1. indium gallium oxide (amorphous, 1 In per 1 Ga), O atom (bonded to 1 In and 3 Ga at 1.89 to 2.18 Å), defect-free, quenched sample 3: r2SCAN (remark: such values missed their lab check; a learned potential made the glass; the sign means little, as η is near 1) quadrupole coupling C_Q of ¹⁷O -2.74 MHz, field-gradient asymmetry η 0.97
2. a-In–Ga–Zn–O with cation ratio In:Ga:Zn = 1:3:6, O atom (bonded to 3 Zn; 2.93 Å from the defect) at an O vacancy (charge 0; the missing O was bonded to 4 Zn; nearest metals Zn at 1.6 Å, Zn at 1.7 Å, Zn at 1.8 Å, Zn at 1.9 Å and Zn at 2.7 Å): LAK on r2SCAN geometries (remark: such values missed their lab check; a learned potential made the glass; the sign means little, as η is near 1) quadrupole coupling C_Q of ¹⁷O 3.98 MHz
3. a-In–Ga–Zn–O with cation ratio In:Ga:Zn = 2:1:2, O atom (bonded to 1 In, 1 Ga and 1 Zn; 3.10 Å from the defect) at an O vacancy (charge 0; the missing O was bonded to 1 In, 1 Ga and 2 Zn; nearest metals Zn at 1.5 Å, Ga at 1.7 Å, In at 1.9 Å, Zn at 2.6 Å and Zn at 3.6 Å): r2SCAN (remark: such values missed their lab check; a learned potential made the glass) quadrupole coupling C_Q of ¹⁷O 3.81 MHz, field-gradient asymmetry η 0.80
4. a-In–Ga–Zn–O with cation ratio In:Ga:Zn = 3:1:1, O atom (bonded to 2 In, 1 Ga and 1 Zn; 3.31 Å from the defect) at interstitial H (charge -1; as a hydroxyl; nearest metals Zn at 2.3 Å, Zn at 2.5 Å, In at 2.5 Å, In at 2.8 Å and Ga at 3.0 Å): r2SCAN (remark: such values missed their lab check; a learned potential made the glass; metals trap two of the electrons, and in HSE06 such forms are almost never as stable as charge +1; includes a lasting rearrangement of the glass) quadrupole coupling C_Q of ¹⁷O 2.56 MHz, field-gradient asymmetry η 0.65
5. amorphous InGaZnO4 of low density (5.24 g/cm³), O atom (bonded to 2 In, 1 Ga and 1 Zn; to 1 In, 1 Ga and 1 Zn without the defect; 2.88 Å from the defect) at interstitial H (charge -1; as H on metal; nearest metals In at 1.7 Å, Ga at 2.7 Å, Zn at 3.0 Å, Zn at 3.3 Å and Ga at 3.5 Å): LAK on r2SCAN geometries (remark: such values missed their lab check; a learned potential made the glass; usually not the lowest form at this charge) quadrupole coupling C_Q of ¹⁷O 3.17 MHz
6. gallium zinc oxide (amorphous, 1 Ga per 2 Zn), O atom (bonded to 4 Zn; 2.88 Å from the defect) at an O vacancy holding one H (charge -1; as H on metal; the missing O was bonded to 4 Zn; nearest metals Zn at 1.6 Å, Zn at 1.8 Å, Zn at 1.9 Å, Zn at 2.1 Å and Zn at 2.9 Å): LAK on r2SCAN geometries (remark: such values missed their lab check; a learned potential made the glass; it may ionize in a larger cell; metals trap two of the electrons, and in HSE06 such forms are almost never as stable as charge +1) quadrupole coupling C_Q of ¹⁷O 2.05 MHz
7. amorphous In-Ga-Zn oxide (In:Ga:Zn = 1:1:4), O atom (bonded to 1 Ga and 2 Zn; to 1 In, 1 Ga and 2 Zn without the defect; 2.44 Å from the defect) at an O vacancy (charge +2; the missing O was bonded to 4 Zn; nearest metals Zn at 2.0 Å, Zn at 2.1 Å, Zn at 2.2 Å, Zn at 2.8 Å and Zn at 3.3 Å): LAK on r2SCAN geometries (remark: such values missed their lab check; a learned potential made the glass) quadrupole coupling C_Q of ¹⁷O 3.74 MHz
8. am-Ga$_2$O$_3$, O atom (bonded to 3 Ga; 3.97 Å from the defect) at an O vacancy holding two H (charge 0; as two H on metals; the missing O was bonded to 3 Ga; nearest metals Ga at 1.7 Å, Ga at 1.9 Å, Ga at 2.1 Å, Ga at 2.9 Å and Ga at 3.2 Å): r2SCAN (remark: such values missed their lab check; a learned potential made the glass) quadrupole coupling C_Q of ¹⁷O 6.03 MHz, field-gradient asymmetry η 0.21